1. Ni₂GdP₂ (space group #139), uniaxially strained by -0.8% along [100]: GGA-PBEsol average volume per atom 13.8 Å^3/atom
2. AuO2F (space group C2221): rev-vdW-DF2 average volume per atom 14.1 Å^3/atom
3. Au₄AgSc₅ (space group #123): GGA-PBEsol average volume per atom 19.0 Å^3/atom
4. C₂F₃N (space group #14), at a pressure of 1.5 GPa: r2SCAN+D3(BJ) average volume per atom 12.7 Å^3/atom
5. AlNi₂PtSc₄ (space group #166): MACE-MPA-0 (machine-learned potential) average volume per atom 17.4 Å^3/atom
6. ZnSn₂PbSe₄ (space group #99): GGA-PBEsol average volume per atom 25.2 Å^3/atom
7. Fr₂AsOF₅ (space group #107), at a pressure of 6 GPa: r2SCAN meta-GGA average volume per atom 18.0 Å^3/atom
8. Ir3Pd5 (space group Cmmm): PET-MAD-S 1.6 (machine-learned potential) average volume per atom 14.6 Å^3/atom